Computed values

La2Ce4O11 in P21/c
functional: DFT-r2SCAN
shear modulus of elasticity: 67 GPa
Young modulus: 176 GPa

Ag3Ti2C in P-3m1
functional: DFT-r2SCAN
shear modulus of elasticity: 51 GPa
Young modulus: 134 GPa

pyrochlore Hf2La2O7
functional: DFT-PBEsol
shear modulus of elasticity: 92 GPa
Young modulus: 235 GPa

Tl5Ti12C8 in P-6m2
functional: DFT-r2SCAN
shear modulus of elasticity: 100 GPa
Young modulus: 244 GPa

Nb12Ta6LiC15S6 in P-31m
functional: DFT-r2SCAN
shear modulus of elasticity: 86 GPa
Young modulus: 209 GPa

Sc2La2Sr2O7S in Cmmm
functional: DFT-r2SCAN
shear modulus of elasticity: 58 GPa
Young modulus: 147 GPa

Os5W2SiB2 in P4/mbm
functional: DFT-r2SCAN
shear modulus of elasticity: 190 GPa
Young modulus: 487 GPa

Ga2ZrGe in I-4m2
functional: DFT-r2SCAN
shear modulus of elasticity: 67 GPa
Young modulus: 167 GPa

GaCoTh in C2/m
functional: DFT-r2SCAN
shear modulus of elasticity: 47.9 GPa
Young modulus: 125 GPa

Zr16Cu7N16Se12 in Pm
functional: DFT-r2SCAN
shear modulus of elasticity: 60 GPa
Young modulus: 157 GPa

Mo2Ta2Ni6O17 in R32
functional: r²SCAN+U+rVV10
shear modulus of elasticity: 48 GPa
Young modulus: 122 GPa

V2PaGe2C in P4/mmm
functional: DFT-r2SCAN
shear modulus of elasticity: 110 GPa
Young modulus: 275 GPa

TaCuCs2Se4 in P1
functional: r²SCAN+rVV10
shear modulus of elasticity: 8 GPa
Young modulus: 21 GPa

Zr4Ta9C11 in P-1
functional: DFT-r2SCAN
shear modulus of elasticity: 173 GPa
Young modulus: 421 GPa

Al4TiHfLi2 in P4/mmm
functional: DFT-r2SCAN
shear modulus of elasticity: 57 GPa
Young modulus: 135 GPa

TiSc2NiO6 in R3
functional: r²SCAN+U
shear modulus of elasticity: 84 GPa
Young modulus: 220 GPa

VNb4S4 in C2/m
functional: DFT-PBEsol
shear modulus of elasticity: 74 GPa
Young modulus: 191 GPa

KCu4Sn2 in R-3m
functional: r²SCAN+rVV10
shear modulus of elasticity: 21 GPa
Young modulus: 55 GPa

Fe6MoAs4 in I4mm
functional: DFT-r2SCAN
shear modulus of elasticity: 37 GPa
Young modulus: 94 GPa

HfY2S5 in Pnma
functional: r²SCAN+rVV10
shear modulus of elasticity: 52 GPa
Young modulus: 131 GPa

Th2GeTe in R-3m
functional: DFT-PBEsol
shear modulus of elasticity: 37 GPa
Young modulus: 98 GPa

HfKON in P4/nmm
functional: DFT-r2SCAN
shear modulus of elasticity: 34 GPa
Young modulus: 89 GPa

NiEu2N in Cmcm
functional: DFT-r2SCAN
shear modulus of elasticity: 36 GPa
Young modulus: 90 GPa

Ir6Ru4Sb11Te9 in P1
functional: r²SCAN+rVV10
shear modulus of elasticity: 80 GPa
Young modulus: 198 GPa